Within PBEsol, GeSi$_3$C$_3$Sn (space group P3m1, no. 156) (under uniaxial strain of -2% in the [0001] direction) is found to have an electronic DOS in a window of about ±0.4 eV centered on the Fermi energy of 0.131 states/eV per atom and a stress along the uniaxial loading direction (positive for tension) of -5.042 GPa.
Within HSE06+D3, C$_8$H$_6$N$_2$O$_2$S$_4$ (space group P$\bar{1}$, no. 2) is found to have a calculated band gap E$_g$ of 2.0 eV.
PtSrBr$_6$ (space group R$\bar{3}$, no. 148) was studied in MS0, where its calculated band gap E$_g$ equals 1.9 eV.
nickel digermanide (space group Cmce, no. 64) (+1.5% shear deformation between [100] and [010]) was studied in SevenNet-0 (machine-learned potential), where its elastic strain energy equals 0.136 meV atom⁻¹ and its shear stress equals 0.193 GPa.